DFT results

| crystal | symmetry | case | functional | remark | result |
|---|---|---|---|---|---|
| a-HfO2 with a surface OH coverage of 6.7 per nm² | - | H2O adsorbed on a full inhibitor layer of benzenethiol (bound by PhSH + OH* → C6H5S* + H2O; 4.2 per nm²), 1.19 nm² cell | ωB97M-V//r2SCAN+rVV10 | r2SCAN+rVV10 missed its lab check on layers' densities and losses; one patch of a glass that a learned potential made | adsorption energy of the intact molecule, negative when bound -1.14 eV |
| gas-phase dissociative ionization e⁻ + BiMe3 → BiMe2 + CH3⁺ + 2 e⁻ | - | - | ωB97M-V//ωB97X-D3(BJ) | not checked against measurements | 0 K thermochemical threshold energy 11.91 eV |
| isolated neutral Rh–Re diatomic system | - | lowest electronic state found, spin-unrestricted | scalar-relativistic r2SCAN | spin-contaminated, so the true ground state's may differ | 2M_S at R = 0.8 Å 4; 2M_S at R = 2 Å 4; 2M_S at R = 2.2 Å 4 |
| the reaction SiHI* → SiH* + I* on Mo(321) | - | - | harmonic transition-state theory on rev-vdW-DF2 | this method missed its lab check on barriers; the saddle is mainly another motion than the bond's breaking | lg(k_fwd/s⁻¹) at 200 °C 10.9; lg(k_fwd/s⁻¹) at 300 °C 11.1; lg(k_fwd/s⁻¹) at 400 °C 11.3; common logarithm of the rate constant of the back reaction in s⁻¹ per site, at 300 °C and unit coverages -6.7 |
| MoOCl3 adsorbed on tetragonal MoSi2(110) with mixed Mo/Si termination | - | - | detailed balance with unit sticking on r2SCAN+rVV10//rev-vdW-DF2 | the same calculation in rev-vdW-DF2 missed its lab check on binding energies | log10(kd/s⁻¹) for desorption at 200 °C -29.5; log10(kd/s⁻¹) for desorption at 300 °C -21.0; log10(kd/s⁻¹) for desorption at 400 °C -15.0 |
| α-cristobalite SiO2(101) slab with single (Q3) silanols at a coverage of 4.9 nm⁻² | - | Hf atom (in C9H24HfN3O3; bonded to 3 N, and to 2 O of the surface) of the adsorbed product of the step O-Hf(NEtMe)3* + O3 → O-Hf(NEtMe)2(NMeCHMe-OOOH)* (earlier: Hf(NEtMe)4 binds at O-H and loses NEtMe as HNEtMe), coverage 0.61 per nm² | r2SCAN+rVV10 | the product may have lower forms | shortest Hf–N bond length 2.03 Å; longest Hf–N bond 2.11 Å; shortest adsorbate–surface Hf–O distance 2.01 Å; longest Hf–O(surf) bond length 2.49 Å; z coordinate relative to the highest non-hydrogen atom of the slab without adsorbate 1.4 Å |
| gaseous CrH2⁻ | - | sextet, anion of: chromium dihydride | ωB97X-D3(BJ) | - | center-to-ligand Cr-H separation 1.820 Å; θ(H–Cr–H) 180 deg |
| Ag | Fm-3m | Si on Ag's site next to a vacancy of Ag, in the lowest form on its migration path | r2SCAN meta-GGA | a rival form or path lies close; the same calculation in PBEsol missed its lab check | minimum principal component of the elastic dipole tensor (positive = expansive) -6.0 eV; intermediate principal elastic dipole component (sign convention: positive = expansive) -5.1 eV; largest eigenvalue of the defect force-dipole tensor (positive when the defect expands the lattice) -4.7 eV |
| In-Zn-O in the amorphous phase (In:Zn at. ratio 1:1) | - | O atom (bonded to 3 In and 1 Zn; 2.72 Å from the defect) at interstitial H (charge -1; as H on metal; nearest metals Zn at 1.7 Å, Zn at 1.8 Å, In at 2.2 Å, Zn at 3.3 Å and Zn at 3.3 Å) | LAK on r2SCAN geometries | such values missed their lab check; a learned potential made the glass; usually not the lowest form at this charge; includes a lasting rearrangement of the glass; the sign means little, as η is near 1 | nuclear quadrupole coupling constant C_Q of ¹⁷O -2.14 MHz |
| wurtzite AlN | P63mc | Co migration by the interstitial mechanism, path: the lowest for long-range travel within one plane, charge +1 | DFT (PBEsol) | not checked against measurements | activation barrier for hopping 1.45 eV; activation volume for migration (positive when the barrier increases with pressure) 6.7 Å3 |
| amorphous In2O3 | - | H atom (of a hydroxyl; nearest O at 0.978 and 2.04 Å; its O has In at 2.19 Å (which has 5 O), In at 2.25 Å (5 O), In at 2.54 Å (6 O)) at interstitial H (charge +1; as a hydroxyl; nearest metals In at 2.6 Å, In at 2.6 Å, In at 2.6 Å, In at 3.1 Å and In at 3.5 Å) | r2SCAN meta-GGA | such values missed their lab check, which had only other elements; a learned potential made the glass | ²H NMR quadrupolar coupling parameter C_Q 0.261 MHz; ηQ 0.07 |
| H_O in a-InGaZnO4 (cooling rate 270 K/ps) | - | mean over 3 sites with 2 In + 1 Ga around the site, Fermi level at the conduction band minimum, against ½O2 and ½H2 | HSE06 hybrid DFT | a learned potential made the glass; not checked against measurements | charged-state formation energy (q = +1) 3.22 eV |